## low-density a-InGaZnO4 model with ρ = 5.53 g·cm⁻³, O atom (of a hydroxyl; neighbours Zn at 2.12 Å (which has 4 O), In at 2.17 Å (5 O), In at 2.21 Å (6 O); H at 0.986 Å; 0.99 Å from the defect) at interstitial H (charge +1; as a hydroxyl; nearest metals In at 2.5 Å, Zn at 2.6 Å, In at 2.6 Å, Zn at 2.7 Å and Ga at 2.9 Å), spectrum broadened by 1 eV, photon energies calibrated using the experimental ZnO peak
r²SCAN with a full core hole results
remark: such values missed their lab check; a learned potential made the glass; includes a lasting rearrangement of the glass
O K-edge onset energy (σ = 0.25 Mb): 533.35 eV
normalized first moment of the O K-edge XAS spectrum over 528–548 eV: 539.33 eV
oxygen K-shell absorption peak energy Ep (only peak): 538.3 eV